First-principles data

crystal  symmetry  case  functional  defect formation enthalpy ΔHf [eV]
ordered Mg0.75Zn0.25Ga  P-1  neutral interstitial oxygen, 32-atom cell, from the pure elements  SevenNet-l3i5 (machine-learned potential)  -3.65